Computed values

BiNi2AlO6 in P-1
functional: r2SCAN+U+rVV10
volume per atom: 11.0 A^3/atom

Fe$_3$Al$_8$ in C2/c, #15
functional: r2SCAN+DMFT at 600 K with a fixed double counting, paramagnetic
gap in the paramagnetic DMFT spectral function: 0.0 eV
DFT+DMFT mass enhancement factor: 1.24
Sommerfeld constant per formula unit calculated within DMFT: 7.3 mJ/(mol K²)
maximum instantaneous local moment along a single axis (DMFT): 1.62 μB
largest persistent on-site moment along one axis in the paramagnetic DMFT solution: 0.15 μB